[DFT-PBEsol] tetragonal Nb5Te4 (niobium telluride) (I4/m): near-Fermi-level density of states (DOS, window half-width ≈ 0.4 eV) = 0.615 states/eV per atom
[DFT (r2SCAN)] orthorhombic AlGa3PSb3 (Amm2): lattice parameter a = 4.216 Å, lattice parameter b = 8.456 Å, c-axis length = 11.94 Å
[hybrid DFT (HSE06)] Rb4SSe (R-3m), (11-20) surface, 5.5 Å film: calculated minimum direct band gap = 2.314 eV
[HSEsol] cubic Nb-Mo compound Nb3Mo5 (Im-3m), titanium-on-niobium substitution (Ti_Nb), 1/12 substitution: near-Fermi-level density of states (DOS, window half-width ≈ 0.4 eV) = 0.481 states/eV per atom
[hybrid DFT (HSE06)] monoclinic RbMn5S8 (rubidium manganese sulfide) (C2/m): total magnetic moment per atom = 1.43 μB per atom
[MACE-MPA-0 (machine-learned potential)] orthorhombic Mn-Fe-Ni compound Mn2Fe3Ni7 (F222): incompressibility = 171 GPa
[hybrid DFT (HSE06)] tetragonal Mg-Ni-Ag compound Mg2NiAg (P4/mmm): near-Fermi-level density of states (DOS, window half-width ≈ 0.2 eV) = 0.352 states/eV per atom, avg. Fermi velocity vF = 8.694 10⁵ m/s
[DFT-PBEsol] monoclinic Ta-Mo compound Ta7Mo (P2/m), neutral tantalum antisite on the molybdenum site (Ta_Mo), Ta-rich case, periodic cell with 32 atoms: E_f = -0.02 eV
[AM05] orthorhombic CsYLuBr7 (cesium yttrium lutetium bromide) (Amm2): mean atomic volume = 35.3 Å³/atom
[DFT (LDA)] hexagonal PbMgSSe (P-6m2): effective mass of electrons = 0.65 m0
[DFT-PBEsol] rhombohedral RbHS (R3m), cesium-on-rubidium substitution (Cs_Rb), 1/12 substitution: substitution energy = -0.03 eV
[r2SCAN+rVV10] rhombohedral Ni3PtGeSi3 (R3), palladium-on-platinum substitution (Pd_Pt), 1/4 substitution: near-Fermi-level density of states (DOS, window half-width ≈ 0.4 eV) = 0.366 states/eV per atom